First-principles data

At the r2SCAN level, TaC in Fm-3m (in shear on (111) along [11-2], other stresses relaxed) (remark: past the first instability in r2SCAN) shows a d(Ta–C) of the most stretched bond at shear strain γ = 14% of 2.310 angstrom, a d(Ta–C) of the most stretched bond at shear strain γ = 17.5% of 2.335 angstrom, a d(Ta–C) of the most stretched bond at shear strain γ = 21% of 2.362 angstrom, a d(Ta–C) of the most stretched bond at shear strain γ = 24.5% of 2.389 angstrom, a d(Ta–C) of the most stretched bond at shear strain γ = 28% of 2.418 angstrom and a d(Ta–C) of the most stretched bond at shear strain γ = 31.5% of 2.450 angstrom.